DFT results

CaIr2P in I41/amd, Mössbauer hyperfine parameters of 193Ir by r2SCAN meta-GGA → mean isomer shift against Ir metal 0.66 mm/s
HfMgZn3 in Cmcm by r2SCAN meta-GGA → interband ε2 (0.5 eV) 83, interband ε2 (0.75 eV) 47, interband ε2 (1 eV) 36, interband ε2 (1.25 eV) 34, interband ε2 (1.5 eV) 29, interband ε2 (2 eV) 23
Ca8Mg2Pt in C2/m by r2SCAN meta-GGA → shear modulus 10.1 GPa, Young's modulus 26.5 GPa, Poisson ratio 0.31, density 2.50 g/cm³, hydrostatic bulk modulus 23.7 GPa, universal anisotropy index 1.0
AgCuPdPt in R3m by r2SCAN meta-GGA → plasma frequency 6.49 eV, rms Fermi velocity 7.39 ×10⁵ m/s, resistivity times mean free path 9.07 ×10⁻¹⁶ Ω m², lowest plasma frequency 5.05 eV, highest plasma frequency 7.10 eV, resistivity times mean free path along best axis 7.48 ×10⁻¹⁶ Ω m²